When the reaction O-ZrCl3* + H2O + H2O → O-ZrCl2(OH)* + HCl + H2O (co-reactant's ligand exchange; following O-H* + ZrCl4 → O-ZrCl3* + HCl; the grafted Zr is bonded to one O and one OH of the surface) on α-cristobalite SiO2(101) terminated by 4.9 non-geminal single silanol groups per nm² (surface cell area 1.63 nm²) is calculated with ωB97M-V//r2SCAN+rVV10 (remark: not checked against measurements), the co-adsorption energy of both molecules before reaction, negative if bound is -1.80 eV, the reaction energy ΔE, separated reactants → separated products is 0.22 eV, the product-complex energy relative to the separated reactants (products adsorbed, not yet desorbed) is -0.59 eV and the combined desorption energy of both gas-phase products is 0.81 eV.